Simulation summary

Q: What does DD-PBE0 + transition-state theory with r2SCAN prefactors give for hydrogen interstitial defect in a-In-Y-O, In/Y = 5/1 (averaged over sites) (remark: a learned potential made the glass; not checked against measurements)?
A: The log10 of the lowest-barrier hop's rate per second (charge +1, the proton moves to another O, at 100 °C) is 4.8 and the log10 of the lowest-barrier hop's rate per second (charge +1, the proton moves to another O, at 250 °C) is 7.2.

Q: What does r2SCAN + transition-state theory give for interstitial H in amorphous In-Ga-Zn oxide (In:Ga:Zn = 1:2:1) (mean over sites) (remark: a learned potential made the glass; not checked against measurements; leaves out hops that are too fast for the theory, which lowers the mean)?
A: The log10 of the lowest-barrier hop's rate per second (charge +1, the proton moves to another O, at 400 °C) is 7.7.

Q: What does DD-PBE0 + transition-state theory with r2SCAN prefactors give for a doubly H-occupied O vacancy in amorphous Ga<sub>2</sub>O<sub>3</sub> (averaged over sites) (remark: a learned potential made the glass; not checked against measurements)?
A: The log10 of the lowest-barrier hop's rate per second (charge 0, from two H on metals to one H on metal and a hydroxyl, at 100 °C) is -4.2, the log10 of the lowest-barrier hop's rate per second (charge 0, from two H on metals to one H on metal and a hydroxyl, at 250 °C) is 0.8 and the log10 of the lowest-barrier hop's rate per second (charge 0, from two H on metals to one H on metal and a hydroxyl, at 400 °C) is 3.6.

Task: estimate the HISS + transition-state theory with r2SCAN prefactors result for F_O in amorphous In-Ga-Zn-O (In:Ga:Zn = 1:1:4) (averaged over sites) (remark: a learned potential made the glass; not checked against measurements; a lower hop is often missed; one hop doesn't show how mobile it is).
Answer: log10 of the lowest-barrier hop's rate per second (charge +1, F moves to another place, at 100 °C) -8.2, log10 of the lowest-barrier hop's rate per second (charge +1, F moves to another place, at 250 °C) -2.0 and log10 of the lowest-barrier hop's rate per second (charge +1, F moves to another place, at 400 °C) 1.5

Q: What does DD-PBE0 + transition-state theory with r2SCAN prefactors give for amorphous indium gallium zinc oxide (In:Ga:Zn = 2:1:2 in atomic ratio) with interstitial chlorine (averaged over sites) (remark: a learned potential made the glass; not checked against measurements; a lower hop is often missed; one hop doesn't show how mobile it is)?
A: The log10 of the lowest-barrier hop's rate per second (charge -1, Cl moves to another place, at 100 °C) is -5.1, the log10 of the lowest-barrier hop's rate per second (charge -1, Cl moves to another place, at 250 °C) is 0.1 and the log10 of the lowest-barrier hop's rate per second (charge -1, Cl moves to another place, at 400 °C) is 3.0.

Q: What does r2SCAN + transition-state theory give for an O vacancy holding one H in amorphous In-Ga-Sn-Zn oxide (In:Ga:Sn:Zn = 2:1:1:2) (mean over sites) (remark: a learned potential made the glass; not checked against measurements)?
A: The log10 of the lowest-barrier hop's rate per second (charge +1, H moves among the metals, at 100 °C) is -6.2, the log10 of the lowest-barrier hop's rate per second (charge +1, H moves among the metals, at 250 °C) is -0.5 and the log10 of the lowest-barrier hop's rate per second (charge +1, H moves among the metals, at 400 °C) is 2.7.

Q: What does r2SCAN + transition-state theory give for (H<sub>2</sub>)_i in amorphous In–Ga–Zn–O (In:Ga:Zn = 4:1:1) (mean over sites beside voids) (remark: a learned potential made the glass; not checked against measurements)?
A: The log10 of the lowest-barrier hop's rate per second (charge 0, H2 moves to another place, at 100 °C) is -1.8.

Q: What does HISS + transition-state theory with r2SCAN prefactors give for amorphous indium gallium zinc oxide (In:Ga:Zn = 2:1:3 in atomic ratio) with interstitial fluorine (averaged over sites) (remark: a learned potential made the glass; not checked against measurements; a lower hop is often missed; one hop doesn't show how mobile it is)?
A: The log10 of the lowest-barrier hop's rate per second (charge -1, F moves to another place, at 100 °C) is -0.5, the log10 of the lowest-barrier hop's rate per second (charge -1, F moves to another place, at 250 °C) is 3.4 and the log10 of the lowest-barrier hop's rate per second (charge -1, F moves to another place, at 400 °C) is 5.5.

Q: What does HISS + transition-state theory with r2SCAN prefactors give for the Cl_O defect in amorphous InGaZnO<sub>4</sub> with a low mass density of 5.53 g cm⁻³ (averaged over sites) (remark: a learned potential made the glass; not checked against measurements; a lower hop is often missed; one hop doesn't show how mobile it is)?
A: The log10 of the lowest-barrier hop's rate per second (charge +1, Cl moves to another place, at 100 °C) is -1.5, the log10 of the lowest-barrier hop's rate per second (charge +1, Cl moves to another place, at 250 °C) is 2.7 and the log10 of the lowest-barrier hop's rate per second (charge +1, Cl moves to another place, at 400 °C) is 5.0.

Task: estimate the DD-PBE0 + transition-state theory with r2SCAN prefactors result for amorphous indium gallium zinc oxide (In:Ga:Zn = 3:2:1 in atomic ratio) with interstitial chlorine (averaged over sites) (remark: a learned potential made the glass; not checked against measurements; a lower hop is often missed; one hop doesn't show how mobile it is).
Answer: log10 of the lowest-barrier hop's rate per second (charge -1, Cl moves to another place, at 100 °C) -5.1, log10 of the lowest-barrier hop's rate per second (charge -1, Cl moves to another place, at 250 °C) 0.0 and log10 of the lowest-barrier hop's rate per second (charge -1, Cl moves to another place, at 400 °C) 2.8